Computed values

Within rev-vdW-DF2, the reaction CCC* → C2* + C* on Si-terminated NiSi2(111) (remark: the surface itself rearranges) is found to have a carbon–carbon distance in the transition structure (bond being broken) of 2.46 angstrom, an imaginary frequency of the transition state (magnitude, rigid slab) of 200 1/cm, a net QTAIM charge on the adsorbate in the transition state of -3.73 e and a ΔZPE‡ (forward) of -0.06 eV.

the reaction cyclo[C(C)CCC(CC)CHCH]* → cyclo[C(C)CCC(C)CHCH]* + C* on Ru(10-15) was studied in rev-vdW-DF2, where its carbon–carbon distance in the transition structure (bond being broken) equals 2.00 angstrom, its imaginary frequency of the transition state (magnitude, rigid slab) equals 363 1/cm, its net QTAIM charge on the adsorbate in the transition state equals -2.04 e and its ΔZPE‡ (forward) equals -0.05 eV.

the reaction acac* → CH3C(CH)O* + CH3CO* on Ni/Si-terminated NiSi(111) (acac: acetylacetonate) was studied in rev-vdW-DF2 (remark: the barrier may be too low, as DFT didn't follow the whole path), where its carbon–carbon distance in the transition structure (bond being broken) equals 2.30 angstrom, its imaginary frequency of the transition state (magnitude, rigid slab) equals 152 1/cm, its net QTAIM charge on the adsorbate in the transition state equals -2.37 e and its ΔZPE‡ (forward) equals -0.06 eV.

the reaction cyclo[CCHCHCHCH]* → CHCHCHCHC* on Si-terminated C54-TiSi2(111) was studied in rev-vdW-DF2, where its carbon–carbon distance in the transition structure (bond being broken) equals 2.25 angstrom, its imaginary frequency of the transition state (magnitude, rigid slab) equals 76 1/cm, its net QTAIM charge on the adsorbate in the transition state equals -2.18 e and its ΔZPE‡ (forward) equals -0.14 eV.

Within rev-vdW-DF2, CHCCHC* dissociation to 2 CHC* on Cu(111) is found to have a carbon–carbon distance in the transition structure (bond being broken) of 2.09 angstrom, an imaginary frequency of the transition state (magnitude, rigid slab) of 364 1/cm, a net QTAIM charge on the adsorbate in the transition state of -1.09 e and a ΔZPE‡ (forward) of -0.09 eV.

the surface reaction CHCHCH(a) → C<sub>2</sub>H<sub>2</sub>(a) + CH(a) on Si-terminated MnP-structured RhSi(011) (axes b < a < c) was studied in rev-vdW-DF2, where its carbon–carbon distance in the transition structure (bond being broken) equals 2.08 angstrom, its imaginary frequency of the transition state (magnitude, rigid slab) equals 281 1/cm, its net QTAIM charge on the adsorbate in the transition state equals -1.64 e and its ΔZPE‡ (forward) equals -0.09 eV.

the reaction CH3N(CH3)CHC(CH3)O* → CH3N(CH)CH3* + CH3CO* on Ni-terminated δ-Ni2Si(100) (axes b < a < c) was studied in rev-vdW-DF2, where its carbon–carbon distance in the transition structure (bond being broken) equals 1.81 angstrom, its imaginary frequency of the transition state (magnitude, rigid slab) equals 380 1/cm, its net QTAIM charge on the adsorbate in the transition state equals -0.33 e and its ΔZPE‡ (forward) equals -0.11 eV.

the fragmentation of adsorbed CH<sub>3</sub>C(C)CH<sub>2</sub> into CH<sub>2</sub>CC and CH<sub>3</sub> adspecies on Al-terminated RuAl(100) was studied in rev-vdW-DF2 (remark: a stray imaginary mode, so a lower structure may lie near), where its carbon–carbon distance in the transition structure (bond being broken) equals 2.09 angstrom, its imaginary frequency of the transition state (magnitude, rigid slab) equals 420 1/cm, its net QTAIM charge on the adsorbate in the transition state equals -2.31 e and its ΔZPE‡ (forward) equals -0.09 eV.

the reaction CH2CC* → CH2C* + C* on Ru/Si-terminated CsCl-type RuSi(110) was studied in rev-vdW-DF2, where its carbon–carbon distance in the transition structure (bond being broken) equals 1.83 angstrom, its imaginary frequency of the transition state (magnitude, rigid slab) equals 310 1/cm, its net QTAIM charge on the adsorbate in the transition state equals -2.32 e and its ΔZPE‡ (forward) equals -0.04 eV.

Within rev-vdW-DF2, the reaction cyclo[CCCHCHCHCH]* → CHCHCHCCCH* on Si-terminated hexagonal MoSi2(10-11) is found to have a carbon–carbon distance in the transition structure (bond being broken) of 2.18 angstrom, an imaginary frequency of the transition state (magnitude, rigid slab) of 287 1/cm, a net QTAIM charge on the adsorbate in the transition state of -3.04 e and a ΔZPE‡ (forward) of -0.12 eV.

the conversion of adsorbed cyclo[C(CH)CCCHCH] into adsorbed CHCCHCHCC on the Si-terminated (011) face of IrSi (axis order b < a < c) was studied in rev-vdW-DF2 (remark: the barrier may be too low, as DFT didn't follow the whole path), where its carbon–carbon distance in the transition structure (bond being broken) equals 2.33 angstrom, its imaginary frequency of the transition state (magnitude, rigid slab) equals 295 1/cm, its net QTAIM charge on the adsorbate in the transition state equals -1.40 e and its ΔZPE‡ (forward) equals -0.10 eV.

Within rev-vdW-DF2, CCCC* + C2* formation from open-chain C6* on NbSi<sub>2</sub>(10-12) with Si termination (chain-C6: a chain of bare carbon atoms) is found to have a carbon–carbon distance in the transition structure (bond being broken) of 2.07 angstrom, an imaginary frequency of the transition state (magnitude, rigid slab) of 447 1/cm, a net QTAIM charge on the adsorbate in the transition state of -5.38 e and a ΔZPE‡ (forward) of -0.09 eV.

Within rev-vdW-DF2, loss of a C atom from CCCC* to the Al/Rh-terminated RhAl(110) surface, leaving CCC* + C* is found to have a carbon–carbon distance in the transition structure (bond being broken) of 2.10 angstrom, an imaginary frequency of the transition state (magnitude, rigid slab) of 361 1/cm, a net QTAIM charge on the adsorbate in the transition state of -2.45 e and a ΔZPE‡ (forward) of -0.06 eV.

Within rev-vdW-DF2, scission of surface-bound CHC into surface-bound CH and a carbon adatom on the Si termination of CoSi<sub>2</sub>(111) is found to have a carbon–carbon distance in the transition structure (bond being broken) of 2.32 angstrom, an imaginary frequency of the transition state (magnitude, rigid slab) of 274 1/cm, a net QTAIM charge on the adsorbate in the transition state of -2.85 e and a ΔZPE‡ (forward) of -0.07 eV.

the fragmentation of a C6 chain adsorbed on Ir(211) into surface-bound CCCCC and an adsorbed carbon monomer (chain-C6: a chain of bare carbon atoms) was studied in rev-vdW-DF2 (remark: a much lower path may exist), where its carbon–carbon distance in the transition structure (bond being broken) equals 1.77 angstrom, its imaginary frequency of the transition state (magnitude, rigid slab) equals 323 1/cm, its net QTAIM charge on the adsorbate in the transition state equals -1.19 e and its ΔZPE‡ (forward) equals -0.05 eV.

CHCHCHCHCHC(ads) → CHCHCHCHC(ads) + CH(ads) on γ-TiAl(110) with Al termination was studied in rev-vdW-DF2, where its carbon–carbon distance in the transition structure (bond being broken) equals 2.16 angstrom, its imaginary frequency of the transition state (magnitude, rigid slab) equals 356 1/cm, its net QTAIM charge on the adsorbate in the transition state equals -4.80 e and its ΔZPE‡ (forward) equals -0.05 eV.

Within rev-vdW-DF2, the reaction CCN* → CN* + C* on Al-terminated θ-CuAl2(001) (remark: the surface itself rearranges) is found to have a carbon–carbon distance in the transition structure (bond being broken) of 2.37 angstrom, an imaginary frequency of the transition state (magnitude, rigid slab) of 75 1/cm, a net QTAIM charge on the adsorbate in the transition state of -3.65 e and a ΔZPE‡ (forward) of -0.09 eV.

Within rev-vdW-DF2, the elementary step OCCHCO* + * → CHCO* + CO* on Co(0001) is found to have a carbon–carbon distance in the transition structure (bond being broken) of 1.73 angstrom, an imaginary frequency of the transition state (magnitude, rigid slab) of 292 1/cm, a net QTAIM charge on the adsorbate in the transition state of -0.96 e and a ΔZPE‡ (forward) of -0.06 eV.

the reaction cyclo[CCCCCH(O)CH]* → CCHCH(O)CCC* on Mo(110) was studied in rev-vdW-DF2, where its carbon–carbon distance in the transition structure (bond being broken) equals 1.86 angstrom, its imaginary frequency of the transition state (magnitude, rigid slab) equals 398 1/cm, its net QTAIM charge on the adsorbate in the transition state equals -3.00 e and its ΔZPE‡ (forward) equals -0.08 eV.

cyclo[C(CHC)CHCHCHCH](ads) → CHCHCHCHCCHC(ads) on Ni(111) was studied in rev-vdW-DF2, where its carbon–carbon distance in the transition structure (bond being broken) equals 2.02 angstrom, its imaginary frequency of the transition state (magnitude, rigid slab) equals 371 1/cm, its net QTAIM charge on the adsorbate in the transition state equals -0.97 e and its ΔZPE‡ (forward) equals -0.08 eV.

Within rev-vdW-DF2, CH<sub>3</sub>CH* → CH<sub>3</sub>* + CH* on the Si-terminated HfSi(210) surface (b < c < a) is found to have a carbon–carbon distance in the transition structure (bond being broken) of 2.32 angstrom, an imaginary frequency of the transition state (magnitude, rigid slab) of 399 1/cm, a net QTAIM charge on the adsorbate in the transition state of -1.56 e and a ΔZPE‡ (forward) of -0.13 eV.

Within rev-vdW-DF2, the fragmentation of adsorbed CHCHCHCCH into CHCCH and C<sub>2</sub>H<sub>2</sub> adspecies on Si-terminated TaSi<sub>2</sub>(10-12) is found to have a carbon–carbon distance in the transition structure (bond being broken) of 1.97 angstrom, an imaginary frequency of the transition state (magnitude, rigid slab) of 221 1/cm, a net QTAIM charge on the adsorbate in the transition state of -3.62 e and a ΔZPE‡ (forward) of -0.07 eV.

Within rev-vdW-DF2, the reaction CCCC* → CCC* + C* on Co/Si-terminated CoSi(100) (remark: the surface itself rearranges) is found to have a carbon–carbon distance in the transition structure (bond being broken) of 2.05 angstrom, an imaginary frequency of the transition state (magnitude, rigid slab) of 111 1/cm, a net QTAIM charge on the adsorbate in the transition state of -3.50 e and a ΔZPE‡ (forward) of -0.05 eV.

the reaction C2* → 2 C* on N-terminated ε-TaN(10-11) was studied in rev-vdW-DF2 (remark: a much lower path may exist), where its carbon–carbon distance in the transition structure (bond being broken) equals 2.70 angstrom, its imaginary frequency of the transition state (magnitude, rigid slab) equals 176 1/cm, its net QTAIM charge on the adsorbate in the transition state equals -0.94 e and its ΔZPE‡ (forward) equals -0.05 eV.

the reaction CH2C* → CH2* + C* on Si-terminated tetragonal WSi2(112) was studied in rev-vdW-DF2 (remark: the saddle has no imaginary mode on a rigid slab; the saddle is mainly another motion than the bond's breaking), where its carbon–carbon distance in the transition structure (bond being broken) equals 2.54 angstrom, its net QTAIM charge on the adsorbate in the transition state equals -2.87 e and its ΔZPE‡ (forward) equals -0.08 eV.

Within rev-vdW-DF2, NCCN* dissociation to 2 CN* on Rh(111) is found to have a carbon–carbon distance in the transition structure (bond being broken) of 1.95 angstrom, an imaginary frequency of the transition state (magnitude, rigid slab) of 469 1/cm, a net QTAIM charge on the adsorbate in the transition state of -0.99 e and a ΔZPE‡ (forward) of -0.10 eV.

Within rev-vdW-DF2, the reaction CH3C(CH3)N* → CH3CN* + CH3* on N/Ti-terminated TiN(100) is found to have a carbon–carbon distance in the transition structure (bond being broken) of 2.21 angstrom, an imaginary frequency of the transition state (magnitude, rigid slab) of 555 1/cm, a net QTAIM charge on the adsorbate in the transition state of -0.61 e and a ΔZPE‡ (forward) of -0.10 eV.

loss of a C atom from CH<sub>2</sub>C* to the Al/Co-terminated CoAl(110) surface, leaving CH<sub>2</sub>* + C* was studied in rev-vdW-DF2, where its carbon–carbon distance in the transition structure (bond being broken) equals 2.20 angstrom, its imaginary frequency of the transition state (magnitude, rigid slab) equals 254 1/cm, its net QTAIM charge on the adsorbate in the transition state equals -1.73 e and its ΔZPE‡ (forward) equals -0.08 eV.